## amorphous HfO2 with 6.7 OH per 100 Å² of surface, reaction Hf(NMe2)4 → HfC8H24N4(H)* (in which the surface's O-H bond parts, with what it took from the surface in brackets; Hf(NMe2)4 = tetrakis(dimethylamido)hafnium) at a full inhibitor layer of 1-octanethiol (bound by OctSH + OH* → C8H17S* + H2O; 4.2 per nm²), cell footprint 1.19 nm², gas pressure set to 10 Pa
transition-state theory on r2SCAN+rVV10 results
remark: not checked against measurements; from a constrained structure, not a true saddle; one patch of a glass that a learned potential made; with estimated vibrations
log₁₀ of the Arrhenius prefactor for the surface reaction starting from the adsorbed state, in s⁻¹, at 250 °C: 9.9
log10 of the rate constant from the adsorbed state in s⁻¹ at 250 °C: -26.3